Computed values

Compound & System & Functional & Remark & Thermodynamic transition level ε(0/-1) relative to the Si valence band maximum [eV] & (0/-1) charge transition level below the CBM of Si [eV] & Thermodynamic charge-state transition energy (0/-1) measured from the valence band top of amorphous SiO$_{2}$ [eV] & CTL (0/-1) depth below the a-SiO$_{2}$ CBM [eV] & Thermodynamic charge-state transition energy (0/-1) measured from the valence band top of amorphous ZrO$_{2}$ [eV] & CTL (0/-1) depth below the a-ZrO$_{2}$ CBM [eV] \\
\hline
interstitial H near the interface of ZrO2/SiO2 on Si(001) & 0.7 Å into the amorphous SiO2 from interface 2, the first interface of SiO2 with ZrO2, bonded to 1 O at charge +1, bonded to 1 Zr at charge -1 & HSE06 & one site in one model; one charge is only metastable; the H stays a proton, with its electrons on the stack's own atoms; its depth differs with its charge; this method missed its lab check & -1.34 & 2.47 & 2.18 & 5.29 & 1.75 & 3.31 \\